HLE17 run on NaAcFeH6 [P3m1], H_i^{×} defect, 27-atom cell finished: total spin magnetic moment of the cell = 1 μ_B, maximum local spin moment = 0.668 μ_B
HSE06 hybrid DFT run on Cs2KIrF6 [Fm-3m] finished: calculated lowest direct bandgap = 4.693 eV
M08-SO run on Ba2CaB2S6 [C2/m] finished: calculated energy gap = 5.03 eV
r2SCAN meta-GGA run on Cu2SiTe3 [Cc] finished: calculated energy gap = 0.36 eV
r2SCAN meta-GGA run on Ba3Sn2O7 [I4/mmm], Fe_Sn defect, 1 in 4 finished: lattice parameter a = 4.123 Å, unit cell dimension c = 21.32 Å, average distance from the dopant site to its 6 nearest neighbors = 1.979 Å, change in average atomic volume = -2.343 %
HSE06 hybrid DFT run on InAl2As3 [Pmn21], (100) surface plane, 4.1 Å film finished: calculated lowest direct bandgap = 2.575 eV
r2SCAN meta-GGA run on Sn3P4 [R-3m] finished: N(E) within ~0.2 eV of EF = 0.199 states/eV per atom
GGA-PBEsol run on Zr5In3 [Fmmm] finished: Debye temperature from elastic constants = 234.5 K
GGA-PBEsol run on RhSn4 [I41/acd] finished: enthalpy of formation = -0.32 eV/atom
BEEF-vdW run on Ca3CoMnO6 [R-3c], Va_O^{×} defect, 44-atom cell, from the pure elements (remark: doubtful: it includes the strain energy of another functional's geometry) finished: formation energy E_f = 2.93 eV
HSE06 hybrid DFT run on Sr3In2As4 [C2/m], Va_Sr^{×} defect (5-fold site), 27-atom cell (remark: doubtful) finished: total spin magnetic moment of the cell = 0.251 μ_B, maximum local spin moment = 0.137 μ_B
r2SCAN meta-GGA run on BaCu2P4 [Fddd] finished: enthalpy of formation = -0.37 eV/atom